Formula, Functional, Remark, "Adsorption Gibbs free energy ΔG_ads(T, p) at T = 200 °C and p = 10 Pa, harmonic approximation [eV]", "Adsorption Gibbs free energy ΔG_ads(T, p) at T = 300 °C and p = 10 Pa, harmonic approximation [eV]", "Adsorption Gibbs free energy ΔG_ads(T, p) at T = 400 °C and p = 10 Pa, harmonic approximation [eV]"
CH₃OH(ads) on CoAl(110) with Al/Co termination, r2SCAN+rVV10//rev-vdW-DF2, the same calculation in rev-vdW-DF2 missed its lab check on binding energies; the slab's lower magnetic state isn't used, 0.50, 0.73, 0.95
adsorbed AlHI₂ on Mo(110), RPBE//rev-vdW-DF2, "the same calculation in rev-vdW-DF2 missed its lab check on binding energies; a bond is so stretched that an adsorbate may be little more than its pieces; some starts fell apart, so it may be short-lived", -1.50, -1.24, -0.97